DFT results

Crystal & Symmetry & System & Functional & Remark & Result & lab value \\
\hline
YScN$_2$ & C2/m, no. 12 & (010) face, slab thickness = 9.9 Å & HSE03 & - & IP 3.55 eV & - \\
Fe$_2$Co$_2$Ni & I4mm, no. 107 & (110) face, slab thickness = 6.9 Å & BEEF-vdW & - & total magnetic moment per atom 1.94 Bohr magnetons per atom & - \\
ZrCuSiAs-type LaZnAsO & P4/nmm, no. 129 & Sb$_{As}$, 25% Sb-doped & DD-r2SCANH & - & theoretical largest gap near E$_F$ 1.319 eV; theoretical ε(lowest unoccupied) − ε(highest occupied) 1.319 eV & undoped LaZnAsO (P4/nmm): optical gap 1.5 eV (direct allowed; weak absorption tail below 3 eV, assigned with bulk data and calculations, optical absorption) \\
Au4Sn2Bi3 & C2/m & (001) surface, 8.1 Å film & optB88-vdW & doubtful: it includes the strain energy of another functional's geometry & surface formation energy 0.46 J/m^2 & - \\
Co$_2$PtNi & P4/mmm, no. 123 & O$_{i}^{0}$, supercell size: 32 atoms & r²SCAN & - & largest host-atom relaxation distance 0.195 Å & - \\
LaTeO$_4$F & C2/m, no. 12 & v$_{O}^{0}$ (site 3 of 3), supercell size: 28 atoms & HSE & - & average nearest-neighbor outward relaxation at the defect site -0.217 Å; largest host-atom relaxation distance 0.444 Å & - \\
Sc$_3$Ni$_2$In$_4$ & P$\bar{6}$, no. 174 & Ga$_{In}$ (11-fold site), on 1 of 12 sublattice sites & optPBE-vdW & - & density of states within about 0.4 eV of the Fermi energy 0.450 states/eV per atom & - \\
CaCu$_2$GeS$_4$ & I$\bar{4}$2m, no. 121 & (100) face, slab thickness = 8.7 Å & r2SCAN+rVV10 & - & surface formation energy 0.83 J/m^2 & - \\